silica in Fddd, orthorhombic / PBEsol / unit-cell edge length a 4.738 angstrom / length of lattice vector b 9.483 angstrom / cell length c 14.80 angstrom
TaVN2 in Imm2 / PBEsol / unit-cell edge length a 2.849 angstrom / length of lattice vector b 5.506 angstrom / cell length c 4.897 angstrom / ρ_calc 11.24 g/cc / average nearest-neighbor distance 2.122 angstrom / shortest interatomic distance d_min 2.122 angstrom